DFT results

reaction CHNH* → CH* + NH* on Si/Ti-terminated C54-TiSi2(131) (axes a < b < c) by harmonic transition-state theory on r²SCAN+rVV10//rev-vdW-DF2 (remark: the same calculation in rev-vdW-DF2 missed its lab check on barriers) -> log10 of the forward rate constant in s⁻¹ at 200 °C 1.0, log10 of the forward rate constant in s⁻¹ at 300 °C 3.2, log10 of the forward rate constant in s⁻¹ at 400 °C 4.8, log10 of the reverse rate constant in s⁻¹ at 300 °C, per site at unit coverages -8.3
gaseous MnO3Cl, name: chlorotrioxomanganese by B2GP-PLYP-D3(BJ)//ωB97X-D3(BJ) (remark: not checked against measurements; the double hybrid and the other functionals disagree; spin-contaminated; an electronic state is unsure) -> adiabatic electron affinity -1.93 eV